First-principles data

1. rhombohedral Bi2Ag3K2Fr (space group R-3m, rhombohedral): HSE06 density 6.074 g/cm³, mean distance to the nearest neighbour 3.201 Å, lattice constant a 6.432 Å, lattice constant c 23.87 Å, mean distance from Ag to its 2 nearest neighbours 2.803 Å